H interstitial in 5:1:6 (In:Ga:Zn) amorphous In-Ga-Zn oxide (average of all samples) was studied in HISS + transition-state theory with r2SCAN prefactors (remark: a learned potential made the glass; the activation energy is too high, to judge by measurements), where its log D (base 10, D in cm²/s) at 100 °C with E_F pinned at the CBM and trapping in the -1 charge state equals -16.8, its log D (base 10, D in cm²/s) at 200 °C with E_F pinned at the CBM and trapping in the -1 charge state equals -13.5, its log D (base 10, D in cm²/s) at 300 °C with E_F pinned at the CBM and trapping in the -1 charge state equals -11.4 and its log D (base 10, D in cm²/s) at 400 °C with E_F pinned at the CBM and trapping in the -1 charge state equals -9.9.